Simulation summary

HSE06 (partly with r2SCAN force constants) + T-matrix and Boltzmann transport run on zinc-blende GeSi (space group F-43m), interstitial N, ordered model, charge +1, no free-carrier scattering, 1e20 defects/cm³ (remark: the same calculation in r2SCAN missed its lab check on dopants that give free carriers; rough, as its electronic state depends on the k-points; the real, disordered material conducts heat much less well) finished: lattice thermal conductivity at 200 K = 58.6 W/(m K), lattice thermal conductivity at 400 K = 35.7 W/(m K), lattice thermal conductivity at 600 K = 27.6 W/(m K)
HSE06 (partly with r2SCAN force constants) + T-matrix and Boltzmann transport run on magnesium oxide (MgO) (space group Fm-3m), O-site B (B_O), neutral charge state, spin moment 3 μ_B, defect density 1×10²⁰ cm⁻³ (remark: the same calculation in r2SCAN missed its lab check; leaves out scattering by the defect's spin or reorientation) finished: lattice thermal conductivity at 200 K = 73.0 W/(m K), lattice thermal conductivity at 400 K = 34.9 W/(m K), lattice thermal conductivity at 600 K = 22.5 W/(m K)